Relaxed structures from a DFT study of Ni on Si's site at the C core of the Lomer edge dislocation in SiC (F-43m)

They can include metastable forms and reference structures, such as a clean host or a free molecule. Learned potentials proposed many of the starting structures, and made any amorphous part.

The defect in the dipole's cell (C280NiSi279, charge +1, net moment 1 μB), relaxed in r2SCAN:
560
Lattice="15.3561 -15.482 -1.5404 15.3562 15.482 1.5401 0 0 12.3218" pbc="T T T"
Si 15.318 -13.818 0.001
C 16.97 -12.724 0
C 13.919 -12.65 0.001
Si 15.751 -9.392 0.003
Si 18.828 -9.442 0.001
Si 12.739 -9.317 0.001
Si 9.73 -9.207 0
C 20.431 -8.352 0.001
C 14.277 -8.264 0.001
C 17.315 -8.302 0.002
C 8.188 -8.199 -0.001
C 11.27 -8.209 0
Si 6.649 -5.162 0.001
Si 9.725 -5.162 0.001
Si 12.733 -5.072 0
Si 15.728 -4.989 0.001
Si 18.815 -4.949 0
Si 21.957 -4.885 0.001
Si 25.115 -4.878 -0.002
C 8.187 -4.178 0.001
C 5.178 -4.06 0.001
C 11.195 -4.059 0.001
C 14.162 -3.906 0
C 17.211 -3.86 0
C 20.334 -3.79 0
C 26.741 -3.781 -0.005
C 23.533 -3.695 0.001
Si 7.037 -1.039 0.001
Si 9.337 -1.039 0.001
Si 4.179 -0.677 0.001
Si 12.196 -0.677 0.001
Si 1.128 -0.582 0
Si 15.246 -0.584 0.001
Si 18.347 -0.518 0.002
Si 28.738 -0.512 -0.001
Si 21.536 -0.37 0.005
Si 25.551 -0.347 -0.006
C 15.068 -14.905 1.541
Si 14.078 -11.561 1.541
Si 17.125 -11.631 1.541
C 18.76 -10.56 1.541
C 15.666 -10.488 1.541
C 12.679 -10.374 1.541
Si 8.187 -7.185 1.541
Si 11.272 -7.186 1.541
Si 14.286 -7.194 1.541
Si 17.325 -7.191 1.541
Si 20.432 -7.205 1.541
Si 23.542 -7.208 1.54
C 6.641 -6.179 1.541
C 9.733 -6.178 1.541
C 12.776 -6.119 1.541
C 15.786 -6.082 1.541
C 18.866 -6.073 1.541
C 21.986 -6.035 1.541
Si 8.187 -3.174 1.541
Si 5.251 -3.017 1.541
Si 11.123 -3.016 1.541
Si 14.038 -2.822 1.541
Si 17.091 -2.76 1.541
Si 20.248 -2.669 1.541
Si 26.838 -2.665 1.538
Si 23.535 -2.54 1.538
C 6.771 -2.049 1.541
C 9.602 -2.048 1.541
C 3.93 -1.759 1.541
C 12.444 -1.758 1.541
C 15.462 -1.671 1.541
C 18.556 -1.613 1.541
C 28.53 -1.609 1.539
C 21.767 -1.482 1.541
C 25.318 -1.482 1.535
Si 6.235 1.435 1.541
Si 10.14 1.435 1.541
Si 3.05 1.598 1.541
Si 13.326 1.597 1.541
Si 16.414 1.661 1.541
Si 19.434 1.756 1.542
Si 27.656 1.761 1.542
Si 22.252 2.085 1.546
C 8.187 2.409 1.541
C 4.78 2.656 1.541
C 11.595 2.656 1.541
C 14.762 2.757 1.541
C 17.814 2.827 1.541
C 20.7 3.043 1.541
C 26.388 3.046 1.541
C 23.544 3.318 1.541
Si 6.622 5.945 1.541
Si 9.753 5.945 1.541
Si 12.903 6.039 1.541
Si 15.983 6.084 1.541
Si 18.994 6.16 1.54
Si 22.005 6.27 1.538
C 8.187 7.112 1.541
C 11.298 7.131 1.541
C 14.417 7.178 1.541
C 17.456 7.215 1.54
C 20.463 7.268 1.538
Si 18.998 10.408 1.541
Si 12.913 10.537 1.536
Si 16.001 10.493 1.54
C 14.516 11.624 1.539
C 17.568 11.574 1.541
Si 24.835 2.089 1.552
Si 15.318 -13.818 3.081
C 16.97 -12.724 3.081
C 13.919 -12.65 3.08
Si 15.751 -9.392 3.079
Si 18.829 -9.442 3.08
Si 12.739 -9.317 3.08
Si 9.73 -9.207 3.081
C 20.432 -8.352 3.081
C 14.277 -8.264 3.081
C 17.315 -8.302 3.08
C 8.188 -8.199 3.082
C 11.27 -8.209 3.081
Si 6.649 -5.162 3.081
Si 9.725 -5.162 3.081
Si 12.733 -5.071 3.081
Si 15.729 -4.989 3.081
Si 18.817 -4.949 3.081
Si 21.962 -4.881 3.081
Si 25.12 -4.878 3.081
C 8.187 -4.178 3.081
C 5.178 -4.06 3.081
C 11.195 -4.059 3.081
C 14.162 -3.906 3.081
C 17.213 -3.86 3.081
C 20.336 -3.791 3.081
C 26.748 -3.787 3.081
C 23.542 -3.69 3.081
Si 7.037 -1.039 3.081
Si 9.337 -1.039 3.081
Si 4.178 -0.677 3.081
Si 12.196 -0.677 3.081
Si 1.128 -0.582 3.081
Si 15.246 -0.584 3.081
Si 18.349 -0.517 3.081
Si 28.739 -0.514 3.081
Si 21.544 -0.368 3.081
Si 25.548 -0.356 3.081
C 5.897 0.377 3.081
C 10.477 0.377 3.081
C 2.799 0.515 3.081
C 13.575 0.515 3.081
C 16.663 0.575 3.081
C 19.76 0.67 3.081
C 27.329 0.674 3.081
C 22.727 1.062 3.081
C 24.36 1.063 3.081
Si 8.187 3.577 3.081
Si 4.908 3.761 3.081
Si 11.467 3.761 3.081
Si 14.606 3.85 3.081
Si 17.655 3.917 3.081
Si 20.606 4.099 3.081
Si 26.482 4.104 3.081
Si 23.544 4.29 3.081
C 6.596 4.784 3.081
C 9.778 4.784 3.081
C 12.971 4.922 3.081
C 16.066 4.992 3.081
C 19.053 5.105 3.081
C 22.013 5.265 3.081
C 25.075 5.267 3.081
Si 11.295 8.28 3.08
Si 14.406 8.29 3.08
Si 17.445 8.284 3.081
Si 20.461 8.291 3.081
C 12.862 9.412 3.079
C 15.944 9.4 3.081
C 18.955 9.36 3.081
C 9.742 9.451 3.08
Si 14.639 12.725 3.08
Si 17.692 12.66 3.081
C 16.268 13.812 3.08
C 15.068 -14.904 4.623
Si 14.088 -11.552 4.614
Si 17.129 -11.628 4.619
C 18.763 -10.559 4.62
C 15.672 -10.482 4.617
C 12.68 -10.374 4.62
Si 8.188 -7.183 4.622
Si 11.272 -7.186 4.621
Si 14.287 -7.195 4.621
Si 17.324 -7.191 4.62
Si 20.432 -7.205 4.62
Si 23.542 -7.208 4.621
C 6.641 -6.178 4.622
C 9.734 -6.178 4.621
C 12.777 -6.119 4.621
C 15.787 -6.082 4.621
C 18.866 -6.074 4.621
C 21.986 -6.036 4.62
Si 8.187 -3.174 4.621
Si 5.251 -3.017 4.621
Si 11.123 -3.016 4.621
Si 14.038 -2.822 4.621
Si 17.091 -2.76 4.621
Si 20.248 -2.669 4.62
Si 26.838 -2.665 4.623
Si 23.535 -2.54 4.623
C 6.771 -2.049 4.621
C 9.603 -2.048 4.621
C 3.93 -1.759 4.621
C 12.444 -1.758 4.621
C 15.462 -1.671 4.621
C 18.556 -1.613 4.621
C 28.53 -1.609 4.623
C 21.767 -1.482 4.621
C 25.318 -1.482 4.627
Si 6.235 1.435 4.621
Si 10.14 1.435 4.621
Si 3.05 1.598 4.621
Si 13.325 1.597 4.621
Si 16.414 1.661 4.621
Si 19.434 1.756 4.619
Si 27.656 1.761 4.62
Si 22.252 2.086 4.616
Si 24.835 2.089 4.609
C 8.187 2.409 4.621
C 4.78 2.656 4.621
C 11.595 2.656 4.621
C 14.762 2.757 4.621
C 17.814 2.827 4.621
C 20.7 3.044 4.621
C 26.388 3.046 4.621
C 23.544 3.318 4.62
Si 6.622 5.945 4.621
Si 9.753 5.946 4.621
Si 12.903 6.04 4.621
Si 15.983 6.085 4.621
Si 18.994 6.16 4.622
Si 22.005 6.27 4.623
C 8.187 7.113 4.621
C 11.299 7.132 4.621
C 14.416 7.18 4.621
C 17.455 7.215 4.622
C 20.463 7.268 4.623
Si 18.998 10.408 4.621
Si 12.913 10.536 4.621
Si 16.001 10.493 4.621
C 14.517 11.624 4.621
C 17.568 11.575 4.621
C 24.35 1.058 6.146
Si 15.328 -13.812 6.159
C 16.977 -12.72 6.16
C 13.942 -12.63 6.151
Si 15.752 -9.392 6.16
Si 18.829 -9.441 6.161
Si 12.74 -9.318 6.161
Si 9.731 -9.206 6.162
C 20.432 -8.352 6.161
C 14.277 -8.265 6.161
C 17.316 -8.302 6.161
C 8.189 -8.198 6.162
C 11.271 -8.209 6.162
Si 6.649 -5.162 6.161
Si 9.725 -5.161 6.161
Si 12.733 -5.071 6.161
Si 15.728 -4.989 6.161
Si 18.815 -4.95 6.161
Si 21.957 -4.885 6.161
Si 25.115 -4.878 6.163
C 8.187 -4.177 6.161
C 5.178 -4.06 6.161
C 11.196 -4.059 6.161
C 14.162 -3.906 6.161
C 17.211 -3.861 6.161
C 20.334 -3.791 6.161
C 26.741 -3.781 6.167
C 23.533 -3.696 6.16
Si 7.037 -1.039 6.161
Si 9.337 -1.039 6.161
Si 4.179 -0.677 6.161
Si 12.196 -0.677 6.161
Si 1.128 -0.582 6.162
Si 15.246 -0.584 6.161
Si 18.348 -0.518 6.16
Si 28.738 -0.512 6.163
Si 21.536 -0.37 6.156
Si 25.55 -0.347 6.168
C 5.897 0.377 6.161
C 10.477 0.377 6.161
C 2.799 0.515 6.162
C 13.575 0.515 6.161
C 16.663 0.575 6.161
C 19.759 0.669 6.16
C 27.331 0.68 6.166
C 22.727 1.058 6.155
Si 8.188 3.577 6.161
Si 4.91 3.762 6.161
Si 11.467 3.761 6.161
Si 14.607 3.85 6.161
Si 17.656 3.916 6.161
Si 20.609 4.095 6.161
Si 26.484 4.103 6.157
Si 23.553 4.282 6.161
C 6.597 4.784 6.161
C 9.779 4.784 6.161
C 12.971 4.922 6.161
C 16.067 4.991 6.161
C 19.057 5.102 6.163
C 22.019 5.257 6.167
C 25.077 5.266 6.163
Si 11.295 8.28 6.162
Si 14.406 8.291 6.162
Si 17.445 8.285 6.162
Si 20.46 8.293 6.162
C 12.862 9.412 6.163
C 15.944 9.4 6.162
C 18.955 9.361 6.162
C 9.742 9.451 6.162
Si 14.639 12.725 6.162
Si 17.692 12.66 6.161
C 16.268 13.813 6.162
C 15.088 -14.895 7.702
Si 14.088 -11.553 7.702
Si 17.13 -11.628 7.702
C 18.763 -10.559 7.701
C 15.673 -10.483 7.702
C 12.68 -10.377 7.702
Si 8.188 -7.182 7.702
Si 11.272 -7.186 7.702
Si 14.287 -7.195 7.702
Si 17.324 -7.192 7.701
Si 20.431 -7.206 7.701
Si 23.541 -7.209 7.701
C 6.641 -6.178 7.702
C 9.734 -6.177 7.702
C 12.777 -6.119 7.702
C 15.786 -6.082 7.702
C 18.865 -6.074 7.701
C 21.984 -6.037 7.701
Si 8.187 -3.174 7.702
Si 5.251 -3.017 7.701
Si 11.123 -3.016 7.702
Si 14.037 -2.822 7.701
Si 17.088 -2.76 7.701
Si 20.24 -2.67 7.701
Si 26.837 -2.657 7.722
Si 23.513 -2.546 7.704
C 6.771 -2.048 7.702
C 9.603 -2.048 7.702
C 3.93 -1.759 7.702
C 12.444 -1.758 7.702
C 15.461 -1.67 7.701
C 18.552 -1.612 7.701
C 28.525 -1.606 7.705
C 21.757 -1.477 7.702
C 25.262 -1.506 7.691
Si 6.237 1.435 7.701
Si 10.14 1.435 7.701
Si 3.055 1.599 7.701
Si 13.326 1.597 7.701
Si 16.415 1.66 7.701
Si 19.433 1.753 7.699
Si 27.692 1.785 7.693
Si 22.256 2.075 7.684
Si 24.863 2.062 7.662
C 8.188 2.409 7.702
C 4.783 2.656 7.701
C 11.595 2.655 7.702
C 14.763 2.756 7.701
C 17.817 2.826 7.702
C 20.708 3.035 7.704
C 26.393 3.042 7.701
C 23.559 3.296 7.711
Si 6.622 5.945 7.701
Si 9.753 5.945 7.702
Si 12.903 6.039 7.702
Si 15.984 6.084 7.702
Si 18.995 6.16 7.702
Si 22.006 6.271 7.703
C 8.187 7.112 7.701
C 11.299 7.131 7.702
C 14.418 7.178 7.702
C 17.456 7.215 7.702
C 20.464 7.269 7.703
Si 18.997 10.409 7.702
Si 12.913 10.537 7.706
Si 16.001 10.493 7.702
C 14.516 11.625 7.703
C 17.567 11.575 7.702
Si 15.329 -13.812 9.244
C 16.977 -12.72 9.243
Si 15.752 -9.392 9.243
Si 18.829 -9.442 9.242
Si 12.74 -9.318 9.242
Si 9.731 -9.206 9.241
C 20.431 -8.353 9.242
C 14.277 -8.265 9.242
C 17.315 -8.302 9.242
C 8.189 -8.199 9.241
C 11.271 -8.209 9.241
Si 6.649 -5.162 9.242
Si 9.725 -5.161 9.242
Si 12.733 -5.071 9.242
Si 15.727 -4.989 9.242
Si 18.813 -4.95 9.242
Si 21.955 -4.887 9.242
Si 25.113 -4.881 9.242
C 8.187 -4.177 9.242
C 5.178 -4.06 9.242
C 11.195 -4.059 9.242
C 14.162 -3.906 9.242
C 17.211 -3.86 9.242
C 20.332 -3.791 9.242
C 26.745 -3.792 9.242
C 23.527 -3.697 9.242
Si 7.038 -1.04 9.242
Si 9.337 -1.039 9.242
Si 4.181 -0.678 9.242
Si 12.196 -0.677 9.242
Si 1.136 -0.583 9.242
Si 15.245 -0.584 9.242
Si 18.343 -0.519 9.242
Si 28.744 -0.509 9.242
Si 21.51 -0.377 9.242
Ni 25.525 -0.342 9.242
C 5.899 0.378 9.242
C 10.478 0.377 9.242
C 2.805 0.517 9.242
C 13.576 0.515 9.242
C 16.663 0.574 9.242
C 19.758 0.667 9.242
C 27.45 0.77 9.242
C 22.741 1.044 9.242
C 24.265 1.035 9.242
Si 8.188 3.577 9.242
Si 4.91 3.762 9.242
Si 11.468 3.761 9.242
Si 14.608 3.849 9.242
Si 17.658 3.915 9.242
Si 20.612 4.094 9.242
Si 26.483 4.1 9.242
Si 23.553 4.28 9.242
C 6.598 4.784 9.242
C 9.779 4.784 9.242
C 12.972 4.921 9.242
C 16.069 4.99 9.242
C 19.058 5.101 9.242
C 22.021 5.256 9.242
C 25.077 5.264 9.242
Si 11.295 8.278 9.242
Si 14.407 8.288 9.242
Si 17.445 8.285 9.242
Si 20.46 8.294 9.242
C 9.74 9.449 9.242
C 12.863 9.408 9.242
C 15.944 9.399 9.242
C 18.955 9.361 9.242
Si 14.637 12.725 9.243
Si 17.692 12.66 9.242
C 16.267 13.813 9.242
C 13.942 -12.63 9.252
C 15.068 -14.904 10.78
Si 14.088 -11.552 10.789
Si 17.129 -11.628 10.784
C 18.762 -10.559 10.783
C 15.672 -10.482 10.786
C 12.68 -10.374 10.783
Si 8.188 -7.183 10.781
Si 11.272 -7.186 10.782
Si 14.286 -7.195 10.782
Si 17.324 -7.192 10.783
Si 20.431 -7.206 10.782
Si 23.541 -7.209 10.782
C 6.641 -6.178 10.782
C 9.733 -6.178 10.782
C 12.777 -6.119 10.782
C 15.786 -6.082 10.782
C 18.865 -6.074 10.782
C 21.983 -6.037 10.782
Si 8.187 -3.174 10.782
Si 5.251 -3.017 10.782
Si 11.123 -3.016 10.782
Si 14.037 -2.822 10.782
Si 17.088 -2.76 10.782
Si 20.24 -2.67 10.782
Si 26.837 -2.657 10.761
Si 23.512 -2.546 10.779
C 6.771 -2.049 10.782
C 9.602 -2.048 10.782
C 3.93 -1.759 10.782
C 12.444 -1.758 10.782
C 15.461 -1.67 10.782
C 18.552 -1.612 10.782
C 28.526 -1.606 10.778
C 21.757 -1.477 10.782
C 25.262 -1.506 10.792
Si 6.237 1.435 10.782
Si 10.14 1.435 10.782
Si 3.055 1.599 10.783
Si 13.326 1.597 10.782
Si 16.415 1.66 10.783
Si 19.433 1.753 10.785
Si 27.692 1.785 10.79
Si 22.256 2.076 10.799
Si 24.863 2.062 10.821
C 8.188 2.409 10.782
C 4.783 2.656 10.782
C 11.595 2.655 10.782
C 14.763 2.756 10.782
C 17.817 2.826 10.782
C 20.708 3.035 10.78
C 26.393 3.042 10.782
C 23.559 3.297 10.773
Si 6.622 5.945 10.782
Si 9.753 5.945 10.782
Si 12.903 6.039 10.782
Si 15.984 6.083 10.782
Si 18.995 6.16 10.781
Si 22.006 6.271 10.78
C 8.187 7.112 10.782
C 11.299 7.131 10.782
C 14.418 7.177 10.782
C 17.457 7.214 10.781
C 20.464 7.269 10.781
Si 18.997 10.409 10.782
Si 12.913 10.531 10.782
Si 16.001 10.493 10.782
C 14.515 11.623 10.782
C 17.567 11.575 10.782
C 5.897 0.377 12.322
C 10.477 0.377 12.322
C 2.8 0.516 12.322
C 13.575 0.515 12.322
C 16.663 0.575 12.323
C 19.759 0.669 12.324
C 27.331 0.68 12.317
C 22.727 1.058 12.328
C 24.35 1.058 12.337
Si 8.188 3.577 12.323
Si 4.91 3.762 12.323
Si 11.467 3.761 12.322
Si 14.607 3.849 12.322
Si 17.656 3.915 12.323
Si 20.609 4.094 12.322
Si 26.484 4.103 12.326
Si 23.553 4.282 12.322
C 6.597 4.784 12.323
C 9.779 4.784 12.322
C 12.971 4.922 12.322
C 16.068 4.991 12.322
C 19.057 5.102 12.32
C 22.019 5.257 12.316
C 25.077 5.266 12.32
Si 11.295 8.278 12.322
Si 14.407 8.288 12.322
Si 17.445 8.284 12.322
Si 20.46 8.293 12.321
C 9.74 9.449 12.322
C 12.863 9.408 12.322
C 15.944 9.399 12.322
C 18.955 9.361 12.322
Si 14.637 12.725 12.321
Si 17.692 12.66 12.322
C 16.267 13.813 12.322
